Calculated properties

According to r²SCAN, LiMnPO4 (space group Pnma) (element: Li) has a binding energy averaged over all Li atoms in the crystal of 3.34 eV per atom, an average voltage for complete lithium deintercalation of 3.34 V and a (V_filled − V_empty)/V_empty for Li insertion of 8.8 %.